Relaxed structures from a DFT study of Na on Cd's site at the Te core of the Frank partial of interstitial type in CdTe (F-43m)

They can include metastable forms and reference structures, such as a clean host or a free molecule. Learned potentials proposed many of the starting structures, and made any amorphous part.

The defect in the dipole's cell (Cd311NaTe312, charge -1), relaxed in r2SCAN:
624
Lattice="24.1519 -24.6526 0.0031 23.9229 24.6526 -0.1369 0 0 18.5481" pbc="T T T"
Cd 41.658 2.269 -0.11
Te 33.541 3.317 -0.06
Cd 35.853 5.045 -0.055
Te 19.825 7.101 -0.068
Te 28.029 7.085 -0.079
Cd 22.537 7.985 -0.073
Cd 30.703 8.101 -0.103
Te 22.66 10.845 -0.088
Te 30.752 10.975 -0.117
Cd 25.349 11.778 -0.102
Cd 17.402 12.188 -0.073
Te 27.924 -15.62 -0.025
Cd 30.615 -14.763 -0.02
Te 14.677 -12.544 0.008
Te 30.623 -11.943 -0.021
Te 22.632 -11.843 -0.027
Cd 17.243 -11.276 -0.012
Cd 33.393 -11.334 -0.019
Cd 25.298 -10.858 -0.029
Te 33.35 -8.48 -0.021
Te 17.354 -8.432 -0.009
Cd 12.049 -8.171 0.022
Te 25.335 -8.019 -0.029
Cd 36.128 -7.934 -0.01
Cd 19.93 -7.183 -0.024
Cd 28.035 -7.109 -0.026
Te 12.226 -5.349 0.047
Cd 6.77 -5.106 0.009
Te 36.082 -5.056 0.03
Te 19.963 -4.328 -0.023
Te 28.098 -4.26 -0.023
Cd 30.837 -3.424 -0.014
Cd 22.629 -3.312 -0.024
Te 6.728 -2.287 -0.008
Te 22.609 -0.459 -0.032
Te 30.855 -0.539 0.014
Cd 17.084 0.319 0.031
Cd 33.581 0.354 -0.009
Cd 25.323 0.456 -0.018
Te 25.303 3.308 -0.044
Cd 19.718 4.19 0.019
Cd 28.02 4.226 -0.047
Te 9.007 5.276 -0.033
Cd 14.677 8.846 -0.028
Te 14.61 11.711 -0.015
Te 11.831 8.599 0.052
Te 17.075 3.208 0.157
Cd 11.779 5.833 0.282
Cd 37.738 1.983 1.077
Cd 40.505 -1.378 2.003
Te 8.088 1.559 2.008
Te 43.125 -2.348 2.108
Cd 13.676 -1.046 2.084
Cd 45.506 2.381 2.126
Cd 24.134 23.216 2.143
Te 40.24 -5.807 2.188
Cd 42.993 -5.155 2.169
Te 16.007 -4.709 2.237
Cd 8.074 -1.239 2.22
Te 40.35 1.406 2.201
Cd 5.388 2.39 2.179
Te 12.84 4.147 2.234
Te 37.397 4.512 2.241
Cd 39.959 5.755 2.151
Te 23.942 7.071 2.247
Te 32.092 7.18 2.215
Cd 26.643 8.008 2.237
Cd 18.555 8.189 2.247
Cd 34.548 8.677 2.163
Te 26.717 10.86 2.217
Te 18.625 11.06 2.246
Te 34.676 11.522 2.185
Cd 21.352 11.847 2.229
Cd 29.382 11.885 2.201
Te 21.404 14.689 2.205
Te 29.452 14.74 2.187
Cd 24.093 15.589 2.194
Cd 16.081 16.027 2.222
Cd 32.037 15.955 2.183
Te 24.107 18.424 2.168
Cd 26.759 19.406 2.172
Te 24.216 -23.266 2.268
Te 21.39 -19.457 2.291
Te 29.184 -19.453 2.28
Cd 24.014 -18.436 2.286
Te 16.004 -16.081 2.312
Te 31.905 -15.738 2.299
Te 23.96 -15.611 2.29
Cd 18.602 -14.92 2.297
Cd 26.616 -14.641 2.287
Te 34.668 -12.328 2.333
Te 18.649 -12.088 2.302
Cd 13.28 -11.769 2.33
Te 26.628 -11.811 2.292
Cd 21.261 -10.945 2.291
Cd 29.327 -10.932 2.293
Te 37.417 -9.02 2.309
Te 21.308 -8.101 2.291
Te 29.357 -8.096 2.294
Cd 15.939 -7.56 2.279
Cd 32.107 -7.356 2.294
Cd 23.974 -7.091 2.292
Te 8.227 -5.868 2.302
Te 32.137 -4.488 2.304
Te 24.025 -4.243 2.286
Cd 18.573 -3.446 2.315
Cd 26.728 -3.318 2.296
Te 2.849 -2.41 2.31
Te 18.532 -0.581 2.333
Te 26.745 -0.465 2.296
Cd 29.467 0.436 2.328
Cd 21.207 0.453 2.296
Te 21.199 3.312 2.318
Te 29.433 3.3 2.274
Cd 23.915 4.216 2.291
Cd 32.129 4.278 2.252
Cd 15.655 4.533 2.25
Cd 7.672 6.106 2.302
Te 15.804 7.495 2.264
Cd 13.323 12.769 2.307
Te 13.421 -8.932 2.359
Cd 10.806 -4.602 2.36
Cd 34.919 -3.816 2.365
Te 34.889 -0.878 2.353
Cd 10.518 9.498 2.394
Te 10.881 -1.766 2.474
Cd 37.078 0.022 3.993
Te 39.056 -2.05 4.33
Cd 44.396 -1.427 4.438
Cd 11.782 5.495 4.45
Cd 25.518 -22.252 4.542
Cd 38.912 -4.836 4.505
Te 4.015 1.434 4.479
Te 44.294 1.381 4.454
Cd 8.99 2.366 4.535
Te 41.387 5.066 4.479
Te 35.952 7.908 4.48
Cd 30.706 8.104 4.533
Cd 38.485 9.26 4.494
Te 22.666 10.852 4.548
Te 30.752 10.978 4.521
Cd 25.356 11.786 4.534
Cd 33.285 12.32 4.506
Te 25.422 14.632 4.511
Te 17.363 14.987 4.542
Cd 28.084 15.633 4.504
Cd 20.108 15.69 4.521
Te 20.127 18.512 4.488
Te 28.11 18.474 4.481
Cd 22.81 19.401 4.487
Te 22.871 22.231 4.459
Te 25.296 -19.427 4.6
Cd 20.076 -18.537 4.614
Cd 27.929 -18.446 4.6
Te 20.002 -15.726 4.617
Te 27.912 -15.625 4.603
Cd 30.595 -14.754 4.597
Cd 22.632 -14.672 4.609
Te 14.688 -12.553 4.637
Te 30.614 -11.935 4.616
Te 22.63 -11.841 4.611
Cd 17.242 -11.256 4.611
Cd 33.375 -11.295 4.646
Cd 25.297 -10.858 4.611
Te 9.497 -9.492 4.646
Te 33.346 -8.453 4.624
Te 17.337 -8.411 4.597
Te 25.337 -8.019 4.61
Cd 36.13 -7.929 4.633
Cd 19.932 -7.212 4.616
Cd 28.038 -7.108 4.614
Cd 6.8 -5.077 4.598
Te 19.987 -4.358 4.613
Te 28.1 -4.259 4.616
Cd 14.694 -3.947 4.625
Cd 30.839 -3.425 4.621
Cd 22.648 -3.324 4.607
Te 6.842 -2.247 4.563
Cd 4.158 -1.385 4.6
Te 22.638 -0.472 4.604
Cd 17.123 0.409 4.622
Cd 33.581 0.357 4.63
Cd 25.347 0.452 4.616
Cd 41.641 2.267 4.553
Te 25.326 3.305 4.608
Te 33.543 3.32 4.574
Te 16.965 3.351 4.609
Cd 19.717 4.234 4.597
Cd 28.039 4.231 4.596
Cd 35.851 5.054 4.58
Te 8.971 5.171 4.61
Te 19.843 7.124 4.579
Te 28.032 7.088 4.556
Cd 22.566 7.993 4.569
Te 11.829 8.339 4.64
Cd 14.646 8.729 4.568
Te 14.585 11.606 4.605
Cd 17.367 12.148 4.561
Cd 12.025 -8.129 4.676
Te 12.138 -5.296 4.748
Te 36.084 -5.051 4.67
Te 14.595 -1.092 4.674
Te 30.856 -0.539 4.652
Te 11.734 1.777 4.949
Cd 11.585 -1.082 5.095
Cd 37.718 1.99 5.669
Cd 40.494 -1.38 6.649
Te 40.23 -5.815 6.823
Cd 42.982 -5.161 6.808
Te 43.112 -2.354 6.753
Te 7.691 1.398 6.801
Te 40.311 1.401 6.846
Cd 45.572 2.372 6.752
Cd 39.948 5.758 6.791
Cd 34.549 8.672 6.803
Te 34.678 11.517 6.822
Cd 29.379 11.883 6.839
Te 21.404 14.687 6.839
Te 29.443 14.737 6.826
Cd 24.096 15.589 6.828
Cd 32.02 15.965 6.822
Te 24.123 18.424 6.8
Cd 26.78 19.41 6.798
Cd 24.16 23.23 6.758
Te 24.294 -23.25 6.885
Te 21.395 -19.467 6.927
Te 29.204 -19.405 6.924
Cd 24.012 -18.438 6.916
Te 31.897 -15.704 6.922
Te 23.963 -15.613 6.926
Cd 18.594 -14.911 6.93
Cd 26.62 -14.647 6.926
Te 34.679 -12.383 6.935
Te 18.638 -12.078 6.933
Te 26.624 -11.816 6.93
Cd 21.258 -10.956 6.933
Cd 29.321 -10.933 6.934
Te 37.413 -9.05 6.938
Te 21.311 -8.112 6.932
Te 29.357 -8.096 6.934
Cd 15.97 -7.618 6.943
Cd 32.104 -7.34 6.943
Cd 23.975 -7.094 6.929
Te 8.164 -5.859 6.949
Te 16.092 -4.769 6.928
Te 32.142 -4.475 6.944
Te 24.026 -4.248 6.929
Cd 18.61 -3.401 6.916
Cd 26.728 -3.321 6.936
Te 2.879 -2.403 6.904
Cd 8.088 -1.416 6.948
Te 18.555 -0.529 6.918
Te 26.749 -0.468 6.939
Cd 21.237 0.465 6.914
Cd 5.084 2.437 6.876
Te 21.158 3.325 6.917
Te 29.444 3.298 6.914
Cd 23.888 4.218 6.912
Cd 32.138 4.279 6.891
Te 37.391 4.504 6.875
Cd 7.713 6.155 6.915
Te 23.948 7.072 6.891
Te 32.091 7.18 6.853
Te 15.797 7.497 6.92
Cd 26.65 8.007 6.876
Cd 18.573 8.196 6.904
Cd 10.533 9.422 6.93
Te 26.714 10.859 6.854
Te 18.622 11.06 6.885
Cd 21.353 11.845 6.866
Cd 13.33 12.734 6.927
Cd 16.073 16.019 6.858
Te 15.998 -16.078 6.953
Cd 13.286 -11.784 6.953
Te 13.434 -8.95 6.972
Cd 34.925 -3.8 7.002
Te 34.908 -0.861 6.989
Cd 29.47 0.433 6.967
Cd 15.905 4.538 6.975
Cd 10.696 -4.528 7.078
Te 12.977 4.745 7.117
Te 10.758 -1.763 7.599
Te 12.021 2.16 7.661
Cd 37.08 0.035 8.661
Te 14.544 -0.925 8.815
Cd 9.224 2.532 8.812
Te 39.048 -2.055 8.974
Cd 38.91 -4.841 9.146
Cd 44.416 -1.428 9.066
Te 44.31 1.381 9.064
Te 41.39 5.066 9.11
Te 35.955 7.903 9.119
Cd 38.48 9.267 9.137
Cd 33.284 12.321 9.139
Te 25.412 14.626 9.15
Cd 28.072 15.621 9.144
Te 20.139 18.523 9.121
Te 28.081 18.46 9.129
Cd 22.823 19.41 9.115
Te 22.896 22.239 9.078
Cd 25.467 -22.239 9.244
Te 25.287 -19.416 9.238
Cd 20.078 -18.534 9.245
Cd 27.922 -18.438 9.241
Te 19.999 -15.723 9.247
Te 27.918 -15.619 9.247
Cd 22.631 -14.676 9.246
Cd 25.296 -10.859 9.249
Te 33.347 -8.478 9.249
Cd 19.936 -7.2 9.246
Te 19.979 -4.346 9.238
Cd 14.671 -3.765 9.157
Cd 22.643 -3.324 9.247
Te 22.631 -0.47 9.237
Cd 17.064 0.308 9.241
Te 3.949 1.421 9.231
Cd 41.657 2.268 9.164
Te 25.321 3.305 9.223
Te 33.543 3.319 9.217
Cd 19.738 4.234 9.248
Cd 28.035 4.23 9.226
Cd 35.855 5.046 9.22
Te 9.054 5.271 9.222
Te 19.845 7.124 9.23
Te 28.031 7.087 9.197
Cd 22.566 7.995 9.212
Cd 30.705 8.103 9.171
Te 22.66 10.852 9.188
Te 30.753 10.977 9.157
Te 14.621 11.644 9.239
Cd 25.352 11.781 9.173
Cd 17.401 12.175 9.212
Te 17.378 15.01 9.178
Cd 20.125 15.702 9.158
Cd 30.607 -14.757 9.254
Te 14.677 -12.545 9.281
Te 30.617 -11.939 9.251
Te 22.631 -11.845 9.252
Cd 17.244 -11.279 9.262
Cd 33.386 -11.332 9.25
Te 9.501 -9.492 9.271
Te 17.355 -8.435 9.262
Cd 12.048 -8.167 9.296
Te 25.335 -8.02 9.25
Cd 36.126 -7.934 9.255
Cd 28.035 -7.108 9.252
Te 12.221 -5.343 9.323
Cd 6.77 -5.107 9.284
Te 36.08 -5.056 9.301
Te 28.1 -4.259 9.256
Cd 30.838 -3.422 9.262
Te 6.727 -2.287 9.271
Cd 4.066 -1.398 9.256
Te 30.858 -0.537 9.292
Cd 33.584 0.356 9.267
Cd 25.342 0.453 9.254
Te 17.015 3.308 9.271
Te 11.845 8.57 9.308
Cd 14.693 8.763 9.272
Cd 11.828 5.812 9.601
Cd 37.738 1.983 10.354
Cd 40.504 -1.378 11.278
Te 8.096 1.557 11.291
Cd 42.993 -5.155 11.443
Te 43.124 -2.348 11.382
Cd 13.678 -1.053 11.361
Cd 45.505 2.381 11.399
Cd 39.958 5.755 11.426
Cd 34.548 8.677 11.437
Te 24.107 18.424 11.441
Cd 26.76 19.406 11.447
Cd 24.134 23.216 11.416
Te 24.215 -23.267 11.54
Te 40.24 -5.807 11.461
Te 16.007 -4.71 11.507
Cd 8.081 -1.242 11.498
Te 18.538 -0.584 11.526
Cd 21.213 0.453 11.548
Te 40.35 1.406 11.476
Cd 5.394 2.389 11.453
Te 21.202 3.311 11.535
Cd 23.918 4.217 11.544
Cd 32.129 4.278 11.529
Te 37.396 4.511 11.518
Te 5.044 5.201 11.539
Cd 7.688 6.102 11.549
Te 23.943 7.072 11.534
Te 32.092 7.18 11.49
Cd 26.644 8.009 11.516
Te 26.717 10.861 11.49
Te 18.626 11.061 11.531
Te 34.676 11.522 11.458
Cd 21.352 11.848 11.511
Cd 29.382 11.885 11.475
Cd 13.324 12.771 11.54
Te 21.404 14.689 11.48
Te 29.452 14.74 11.46
Cd 24.094 15.59 11.469
Cd 16.082 16.028 11.497
Cd 32.038 15.956 11.458
Te 21.389 -19.457 11.565
Cd 24.013 -18.436 11.561
Te 16.004 -16.081 11.586
Te 31.909 -15.741 11.559
Te 23.96 -15.611 11.566
Cd 18.602 -14.92 11.572
Cd 26.615 -14.64 11.563
Te 34.67 -12.331 11.59
Te 18.649 -12.088 11.577
Cd 13.28 -11.769 11.602
Te 26.627 -11.811 11.569
Cd 21.26 -10.945 11.57
Cd 29.327 -10.931 11.57
Te 37.417 -9.019 11.567
Te 13.421 -8.933 11.63
Te 21.308 -8.101 11.57
Te 29.357 -8.096 11.571
Cd 15.939 -7.561 11.55
Cd 32.107 -7.355 11.567
Cd 23.974 -7.091 11.57
Te 8.228 -5.867 11.577
Cd 10.806 -4.599 11.641
Te 32.137 -4.487 11.579
Te 24.026 -4.243 11.567
Cd 34.919 -3.816 11.638
Cd 18.575 -3.451 11.557
Cd 26.728 -3.318 11.574
Te 2.849 -2.41 11.585
Te 34.889 -0.877 11.629
Te 26.746 -0.465 11.577
Cd 29.468 0.436 11.605
Te 29.433 3.3 11.552
Te 12.85 4.14 11.551
Cd 15.664 4.53 11.555
Te 15.806 7.495 11.576
Cd 18.556 8.19 11.561
Cd 10.523 9.495 11.654
Te 10.885 -1.764 11.764
Cd 37.076 0.023 13.27
Te 39.056 -2.048 13.604
Cd 44.397 -1.425 13.711
Te 4.015 1.436 13.749
Te 44.295 1.383 13.727
Te 17.042 3.254 13.727
Te 22.872 22.235 13.733
Cd 25.518 -22.25 13.813
Cd 38.913 -4.834 13.779
Te 6.844 -2.247 13.838
Cd 17.164 0.4 13.834
Cd 41.642 2.268 13.827
Cd 9.006 2.369 13.82
Cd 19.711 4.196 13.827
Te 41.388 5.067 13.753
Cd 11.771 5.499 13.786
Te 28.03 7.085 13.833
Te 35.952 7.908 13.754
Cd 30.704 8.102 13.808
Cd 38.484 9.26 13.769
Te 22.667 10.848 13.825
Te 30.751 10.976 13.795
Cd 25.356 11.784 13.809
Cd 17.37 12.162 13.847
Cd 33.284 12.317 13.78
Te 25.424 14.631 13.784
Te 17.37 15.002 13.817
Cd 28.085 15.633 13.778
Cd 20.115 15.698 13.797
Te 20.132 18.519 13.762
Te 28.112 18.474 13.755
Cd 22.815 19.405 13.762
Te 25.302 -19.425 13.87
Cd 20.078 -18.536 13.889
Cd 27.939 -18.447 13.865
Te 20.003 -15.724 13.892
Te 27.919 -15.626 13.874
Cd 30.605 -14.76 13.865
Cd 22.633 -14.669 13.886
Te 14.688 -12.552 13.91
Te 30.621 -11.94 13.885
Te 22.63 -11.838 13.89
Cd 17.242 -11.254 13.885
Cd 33.383 -11.299 13.912
Cd 25.298 -10.857 13.889
Te 9.496 -9.495 13.92
Te 33.349 -8.456 13.894
Te 17.336 -8.409 13.87
Cd 12.025 -8.135 13.949
Te 25.336 -8.018 13.889
Cd 36.131 -7.93 13.898
Cd 19.926 -7.197 13.888
Cd 28.038 -7.108 13.892
Cd 6.801 -5.077 13.873
Te 36.085 -5.051 13.941
Te 19.972 -4.342 13.877
Te 28.097 -4.259 13.895
Cd 14.694 -3.951 13.9
Cd 30.837 -3.427 13.898
Cd 22.636 -3.314 13.879
Cd 4.161 -1.383 13.873
Te 14.615 -1.102 13.939
Te 22.619 -0.462 13.875
Te 30.852 -0.54 13.93
Cd 33.578 0.355 13.906
Cd 25.331 0.456 13.888
Te 25.308 3.308 13.878
Te 33.541 3.319 13.851
Cd 28.024 4.228 13.87
Cd 35.849 5.053 13.855
Te 8.957 5.174 13.87
Te 19.828 7.106 13.878
Cd 22.541 7.987 13.854
Te 11.821 8.356 13.898
Cd 14.633 8.816 13.868
Te 14.576 11.676 13.861
Te 12.141 -5.305 14.022
Te 11.744 1.777 14.254
Cd 11.616 -1.078 14.385
Cd 37.719 1.991 14.945
Cd 40.493 -1.379 15.923
Te 43.113 -2.348 16.028
Cd 45.573 2.373 16.025
Cd 24.163 23.233 16.032
Te 40.234 -5.806 16.097
Cd 42.986 -5.155 16.082
Te 7.685 1.4 16.074
Te 40.312 1.403 16.12
Cd 5.081 2.44 16.148
Te 37.391 4.506 16.15
Cd 39.949 5.76 16.065
Te 32.09 7.178 16.127
Cd 34.548 8.67 16.077
Te 26.714 10.857 16.128
Te 34.677 11.515 16.096
Cd 21.361 11.857 16.14
Cd 29.377 11.88 16.113
Te 21.414 14.698 16.113
Te 29.442 14.735 16.1
Cd 24.104 15.595 16.102
Cd 16.077 16.028 16.133
Cd 32.019 15.962 16.096
Te 24.128 18.43 16.074
Cd 26.784 19.414 16.072
Te 24.294 -23.247 16.158
Te 21.399 -19.465 16.2
Te 29.201 -19.403 16.196
Cd 24.018 -18.438 16.187
Te 15.998 -16.076 16.227
Te 31.903 -15.702 16.193
Te 23.969 -15.613 16.199
Cd 18.594 -14.907 16.205
Cd 26.629 -14.65 16.199
Te 34.678 -12.376 16.208
Te 18.637 -12.074 16.207
Cd 13.285 -11.788 16.228
Te 26.631 -11.818 16.204
Cd 21.255 -10.944 16.208
Cd 29.331 -10.939 16.206
Te 13.434 -8.954 16.246
Te 37.414 -9.025 16.212
Te 21.303 -8.099 16.207
Te 29.361 -8.101 16.208
Cd 15.968 -7.618 16.217
Cd 32.108 -7.346 16.216
Cd 23.969 -7.085 16.204
Te 8.164 -5.863 16.223
Te 16.093 -4.773 16.202
Te 32.142 -4.479 16.218
Te 24.013 -4.238 16.204
Cd 18.603 -3.382 16.192
Cd 26.718 -3.317 16.21
Te 2.881 -2.4 16.177
Cd 8.097 -1.41 16.22
Te 18.529 -0.523 16.195
Te 26.734 -0.464 16.213
Cd 29.458 0.432 16.242
Cd 21.204 0.473 16.189
Te 21.137 3.33 16.193
Te 29.433 3.297 16.188
Cd 23.862 4.211 16.188
Cd 32.129 4.276 16.165
Na 15.976 4.536 16.242
Cd 7.713 6.156 16.183
Te 23.942 7.067 16.165
Te 15.72 7.637 16.193
Cd 26.641 8.004 16.151
Cd 18.494 8.207 16.179
Cd 10.542 9.426 16.202
Te 18.634 11.078 16.159
Cd 13.323 12.762 16.202
Cd 34.926 -3.805 16.276
Te 34.907 -0.865 16.263
Cd 10.697 -4.534 16.351
Te 12.909 4.8 16.399
Te 10.761 -1.777 16.876
Te 12.001 2.209 16.962
Cd 37.078 0.035 17.935
Te 14.57 -0.929 18.098
Cd 9.229 2.542 18.076
Te 39.047 -2.053 18.248
Cd 44.418 -1.426 18.341
Te 44.311 1.383 18.338
Cd 38.911 -4.84 18.421
Cd 14.674 -3.763 18.43
Te 41.393 5.067 18.383
Te 35.954 7.903 18.393
Cd 38.48 9.268 18.411
Cd 33.283 12.319 18.413
Te 25.413 14.624 18.425
Cd 28.072 15.621 18.419
Cd 20.132 15.71 18.431
Te 20.143 18.53 18.395
Te 28.082 18.46 18.404
Cd 22.827 19.414 18.389
Te 22.898 22.243 18.352
Cd 25.465 -22.238 18.519
Te 25.289 -19.415 18.513
Cd 20.081 -18.533 18.517
Cd 27.926 -18.439 18.516
Te 20.001 -15.721 18.52
Cd 22.634 -14.674 18.516
Te 9.501 -9.495 18.545
Cd 4.069 -1.396 18.53
Te 3.946 1.423 18.503
Te 17.385 15.023 18.452
